First-principles data

Crystal  Space group  Case  Method  Remark  Result
amorphous In-Ga-Zn oxide (In:Ga:Zn = 3:2:1)  -  In atom (bonded to 5 O; 3.61 Å from the defect) at an O vacancy holding two H (charge +2; as one H on metal and a hydroxyl; the missing O was bonded to 1 In, 1 Ga and 1 Zn; nearest metals Zn at 1.9 Å, Ga at 1.9 Å, In at 2.3 Å, Ga at 3.3 Å and In at 3.7 Å)  HSE06 on r2SCAN geometries  such values missed their lab check, which had only other elements; a learned potential made the glass  indium-115 quadrupolar coupling C_Q 186 MHz
sapphire (Al2O3)  -  C-Cu pair (C_O–Cu_i), charge 0, spin 1/2, about C1 symmetry, nucleus: O with 4 Al at 1.88 to 2.12 Å and 1 Cu at 2.06 Å, 2.06 Å from the atom with the most spin  PBEsol on HSE06 geometries  -  ¹⁷O Fermi contact term -33.8 MHz; ¹⁷O dipolar hyperfine coupling T (A∥ = a_iso + 2T) -8.36 MHz; ¹⁷O nuclear quadrupole coupling e²Qq/h 1.38 MHz; net spin within the atom's Voronoi cell 0.048 electrons
RhSi  Pnma  interstitial Os (Os_i)  optB86b-vdW on r2SCAN geometries  not checked against measurements; it pushes an atom of Rh off its site  Os defect formation energy (reference: elemental bulk Os) 3.45 eV
H_i in the interfacial region of GeO2 on Ge(111)  -  2.2 Å into the amorphous GeO2 from interface 1, bonded to 1 O at charge +1, bonded to 1 O at charge -1, Fermi level at the VBM of Ge, against H2 molecules  r2SCAN  one site in one model; the H stays a proton, with its electrons on the stack's own atoms; not checked against measurements  formation energy of the 0 charge state 0.52 eV
monoclinic HfO2  P21/c  Sc-Ta pair (ScHf–TaHf), in its lowest form at each charge  HSE06  not checked against measurements  lowest eigenvalue of the elastic dipole tensor in charge state 0 (positive for lattice expansion) -6.8 eV; middle principal value of the elastic dipole tensor P_ij at q = 0 (positive = expands the crystal) -4.6 eV; elastic dipole tensor, max. principal value (q = 0, > 0 for expansion) -4.3 eV
fluorinated (-111) facet of m-ZrO2 carrying 18.0 F per square nanometre  -  reaction Zr* + F* + Zn(C2H5)2(g) → Zr(C2H5)* + ZnF(C2H5)(g) at a top Zr atom (originally bonded to 6 F; already out on the surface, 6.4 Å from its lattice site), in a rebuilt form of the surface, 1.33 nm² cell  r2SCAN+rVV10  not checked against measurements; includes a rearrangement of the surface; the surface has many rebuilt forms, and lower ones may exist; the surface is metastable, as it has a lower form  energy of reaction for ligand uptake 0.94 eV
Ta diffusion along the Σ3 (112)[1-10] symmetric tilt grain boundary in bcc Mo  -  -  r2SCAN  this method missed its lab check  Q = E_f + E_m along [1-10] (E_f = 0 if no defect must form) 4.14 eV; Q = E_f + E_m along [11-1] (E_f = 0 if no defect must form) 4.04 eV; activation energy in the easiest direction minus the bulk value -0.44 eV; segregation-corrected activation energy difference, Q_gb + E_seg − Q_bulk (easiest direction) -0.41 eV
C-type Sc2O3  -  interstitial Co (Co_i), with the pure elements as reservoirs  r2SCAN with HSE06 band edges  a lower state may be missing; not checked against measurements  defect formation enthalpy with the Fermi energy at midgap 2.26 eV; thermodynamically stable charge state at E_F = E_VBM + E_g/2 1 e
the gas-phase protolysis MgCp2 + N2H4 → Mg(NH2NH)Cp + CpH  -  -  ωB97X-D3(BJ)  -  activation entropy at 298 K and 1 bar relative to the separated reactants on the singlet surface -149.9 J/(mol K); ΔZPE‡ (singlet, relative to separated reactants) -10.1 kJ mol⁻¹
(101) surface of α-cristobalite SiO2 with 4.9 Q³ silanols/nm²  -  band of the twist of CH2 bonded to C and N (one mode per cell) at the reacting site before the step O-Hf(NEtMe)(OH)2* + H2O → O-Hf(OH)3* + HNEtMe (earlier: Hf(NEtMe)4 binds at O-H and loses NEtMe as HNEtMe, then H2O replaces the grafted group's NEtMe with OH, releasing HNEtMe (twice)), 1.6 nm² cell  r2SCAN+rVV10  -  assigned motion's contribution to the vibrational band 57 %
protonolysis reaction Hf(CH3O)(NH2)3(g) + NH3(g) → Hf(NH2)4(g) + CH3OH(g)  -  -  ωB97X-D3(BJ)  -  bond length r(Hf–O) (reactant 1, reacting bond) 1.93 angstrom; Hf-O Mayer BO (reacting bond, reactant 1) 1.03; Hirshfeld stockholder charge of the first reactant's hafnium atom 0.80 e; second reactant's reacting H–N bond length 1.01 angstrom; H–N Mayer bond order in the second reactant (reacting bond) 1.00
amorphous phase of InGaZnO4 (270 K/ps quench)  -  In atom (neighbours O at 2.07, 2.13, 2.16, 2.21, 2.33 and 2.34 Å; nearest metal In at 3.03 Å; 5.02 Å from the defect) at an O vacancy holding one H (charge 0; as H on metal; the missing O was bonded to 1 In, 1 Ga and 2 Zn; nearest metals Ga at 1.8 Å, Zn at 1.9 Å, Zn at 2.2 Å, In at 2.4 Å and Zn at 3.4 Å)  HSE06 on r2SCAN geometries  a learned potential made the glass; it may ionize in a larger cell; this form is never the stable one in HSE06  local s spin magnetization inside the PAW sphere 0.003 electrons; spin-up minus spin-down p occupancy of the atom's PAW sphere 0.000 electrons; spin-up minus spin-down d occupation in the atom's PAW sphere 0.000 electrons